Computed values

r2SCAN meta-GGA gives B substituting for Ge in plane 3 (site 3, 2 Ge and 2 Si neighbors) at the a-Ti0.62(Si,Ge)0.38/Si0.5Ge0.5 interface, sample 1 a volume added by the dopant of -13.1 Å³, an energy left once the dopant is taken out of 0.0012 eV and a volume change left once the dopant is taken out, in size of 0.34 Å³.